First-principles data

formula, space group, case, theory, result
Mn4CuC2As, P-6m2, on the lattice of Mn4AuC2As, r2SCAN+rVV10, density of states within about 0.2 eV of the Fermi level 0.424 states/eV per atom; spin polarisation near the Fermi level -14.35 %; largest spin moment on one atom 2.726 μB
Nb2Cr3Mo, No. 166, -, r2SCAN+rVV10, density of states within about 0.2 eV of the Fermi level 1.052 states/eV per atom